Compound  Case  Functional  Remark  Result
bare W(110)  reaction [C4H9S]* + MoO2Cl2 → Cl* + [C4H9S]MoO2Cl at a full inhibitor layer of butanethiol (bound by BuSH → C4H9S* + ½ H2; 6.1 per nm²), less one molecule per cell,, 1.48 nm² cell  rev-vdW-DF2//r2SCAN+rVV10  not checked against measurements; the reference layer relaxed to a lower form  overall energy change of reaction from isolated reactants to isolated products 0.85 eV
amorphous HfO$_{2}$ surface with an OH density of 6.7 nm⁻²  reaction [C3H3N2]H* + Hf(NMe2)4 → [C3H3N2]Hf(NMe2)3* + HNMe2 (Hf(NMe2)4 = tetrakis(dimethylamido)hafnium) at a full inhibitor layer of imidazole (bound by imidazole + OH* → C3H3N2* + H2O; 3.3 per nm²), less one molecule per cell,, 1.19 nm² cell  optB88-vdW//r2SCAN+rVV10  not checked against measurements; an unconfirmed saddle; one patch of a glass that a learned potential made; other bonds change too  E$_{TS}$ relative to the separated reactants -1.36 eV; activation energy E$_{a}$ referenced to the adsorbed state 0.17 eV
bare Cu(111) surface  reaction [C4H9S]* + Ta(NtBu)(NMe2)3 → NMe2* + [C4H9S]Ta(NtBu)(NMe2)2* (Ta(NtBu)(NMe2)3 = (tert-butylimido)tris(dimethylamido)tantalum) at a full inhibitor layer of butanethiol (bound by BuSH → C4H9S* + ½ H2; 6.1 per nm²), less one molecule per cell,, 1.48 nm² cell, gas at 10 Pa  transition-state theory on r2SCAN+rVV10  not checked against measurements; a higher saddle may lie on the way; a surface atom is drawn up, over an unknown barrier; an inhibitor lifts off the surface, over an unknown barrier; an unconfirmed saddle; includes a rearrangement of the surface; the top may be a constrained point on the way into the layer; with estimated vibrations  log10(ν / s⁻¹) of the reaction out of the adsorbed state at 250 °C 10.5; log k (base 10, k in s⁻¹) for the surface reaction from the adsorbed state at 250 °C -16.2
bare Ru(0001) surface  Co(CO)3(NO) adsorbed on a full inhibitor layer of (dimethylamino)trimethylsilane (bound by SiMe3(NMe2) → SiC5H14N* + ½ H2; 1.9 per nm²), 1.57 nm² cell  optB88-vdW//r2SCAN+rVV10  not checked against measurements; it binds more strongly between the inhibitors  ΔE$_{ads}$ for the molecularly adsorbed state (negative = stable) -0.49 eV
amorphous MoO$_{3}$, OH coverage 4.1 nm⁻² (native MoOx model)  H2O adsorbed on a full inhibitor layer of ethanol (bound by EtOH + OH* → C2H5O* + H2O; 3.4 per nm²), 1.46 nm² cell  rev-vdW-DF2//r2SCAN+rVV10  r2SCAN+rVV10 missed its lab check on layers' densities and losses; one patch of a glass that a learned potential made  ΔE$_{ads}$ for the molecularly adsorbed state (negative = stable) -0.35 eV
methylated amorphous SiO2 (a model of SiOCH), with 2.8 Si-CH3 and 1.4 OH per nm²  reaction Ru(tmm)(CO)3 → Ru(tmm)(CO)2* + CO (Ru(tmm)(CO)3 = tricarbonyl(trimethylenemethane)ruthenium) at a full inhibitor layer of (3-aminopropyl)triethoxysilane (bound by APTES + H* → SiC7H18NO2* + C2H6O; 0.7 per nm²), 1.45 nm² cell  optB88-vdW//r2SCAN+rVV10  not checked against measurements; one patch of a glass that a learned potential made; the slab may have a lower form  E$_{TS}$ relative to the separated reactants 0.95 eV; activation energy E$_{a}$ referenced to the adsorbed state 1.83 eV; ΔE$_{TS}$, inhibited minus uninhibited surface, each at its best site 0.00 eV; ΔE$_{r}$ for forming the adsorbed products from the non-interacting reactants 0.91 eV; overall energy change of reaction from isolated reactants to isolated products 1.18 eV
bare Mo(110) surface  reaction MoO2Cl2 → MoO2Cl2* (between the inhibitors) at a full inhibitor layer of hexanethiol (bound by HexSH → C6H13S* + ½ H2; 5.9 per nm²), 1.54 nm² cell, gas at 10 Pa  transition-state theory on r2SCAN+rVV10  not checked against measurements; from a constrained structure, not a true saddle; other bonds change too; the inhibitors move aside, over an unknown barrier; the top may be a constrained point on the way into the layer; with estimated vibrations  common logarithm of the rate coefficient for the reverse process (per second) at 400 °C -16.8
bare TiN(100) slab  (ethylcyclopentadienyl)(pyrrolyl)ruthenium adsorbed on a full inhibitor layer of bis(dimethylamino)dimethylsilane (bound by SiMe2(NMe2)2 → SiC4H12N* + C2H6N*; 1.1 per nm²), less one molecule per cell,, 1.78 nm² cell, gas at 10 Pa  transition-state theory on rev-vdW-DF2//r2SCAN+rVV10  not checked against measurements; with estimated vibrations  log10(θ) at adsorption-desorption equilibrium for the intact molecule, 250 °C, reactions ignored 0.0
(2×1)-reconstructed Si(100) with each dimer capped by one OH and one H (OH groups all on the same side of the row)  MoCl5 adsorbed on a full inhibitor layer of (dimethylamino)trimethylsilane (bound by SiMe3(NMe2) + H* → SiC3H9* + C2H7N; 3.4 per nm²), 1.18 nm² cell  transition-state theory on r2SCAN+rVV10  not checked against measurements; with estimated vibrations  Arrhenius activation energy for molecular desorption (400 °C) 0.52 eV; log10 of the pre-exponential factor for molecular desorption in s⁻¹ at 400 °C 16.5; common logarithm of k$_{des}$ in s⁻¹ for the molecularly adsorbed species leaving intact at 250 °C 11.5; common logarithm of k$_{des}$ in s⁻¹ for the molecularly adsorbed species leaving intact at 400 °C 12.7
bare Co(0001)  reaction [C4H7O]* + Hf(NMe2)4 → NMe2* + [C4H7O]Hf(NMe2)3* (Hf(NMe2)4 = tetrakis(dimethylamido)hafnium) at a full inhibitor layer of butanal (bound by butanal → C4H7O* + ½ H2; 6.1 per nm²), 1.47 nm² cell  optB88-vdW//r2SCAN+rVV10  not checked against measurements; from a constrained structure, not a true saddle  E$_{TS}$ relative to the separated reactants 6.28 eV; activation energy E$_{a}$ referenced to the adsorbed state 7.06 eV
disordered RuO2 layer on Ru(0001), with 3.8 OH per nm² (a model of ruthenium's native oxide)  reaction MoCl5 → MoCl4* + Cl* at a full inhibitor layer of acetylacetone (enol) (bound by Hacac + OH* → C5H7O2* + H2O; 2.5 per nm²), less one molecule per cell,, 1.57 nm² cell  rev-vdW-DF2//r2SCAN+rVV10  not checked against measurements; its electronic state is in doubt; one patch of a glass that a learned potential made  E$_{TS}$ relative to the separated reactants -1.32 eV; activation energy E$_{a}$ referenced to the adsorbed state 0.78 eV; ΔE$_{TS}$, inhibited minus uninhibited surface, each at its best site 0.43 eV
amorphous Al$_{2}$O$_{3}$ surface with an OH density of 7.2 nm⁻²  reaction MoF6 → MoF5* + F* at a full inhibitor layer of ethanol (bound by EtOH + OH* → C2H5O* + H2O; 5.4 per nm²), 1.11 nm² cell  rev-vdW-DF2//r2SCAN+rVV10  not checked against measurements; one patch of a glass that a learned potential made; the slab has a lower form  ΔE$_{TS}$, inhibited minus uninhibited surface, each at its best site 1.06 eV